Calculated properties

1. LiLa2ThS5 (space group Cmc21): r²SCAN electric field gradient (EFG) V_zz at lithium nuclei 0.14 ×10²¹ V/m², η of the EFG at Li 0.07, modulus of the lithium nuclear quadrupole coupling e²Qq/h 0.133 MHz, highest NQR transition frequency for Li 0.067 MHz, electric field gradient (EFG) V_zz at thorium nuclei 9.67 ×10²¹ V/m², η of the EFG at Th 0.84